Calculated properties

1. Ni (Fm-3m, #225), step along [010] on the (100) surface, obtained from the unreconstructed stepped (301) surface with single-layer steps and 5.2 Å terraces: LDA on rescaled PBEsol geometries (remark: such dipoles came out smaller than the few measured ones) step dipole per period along the edge (positive values lower the work function) 0.168 D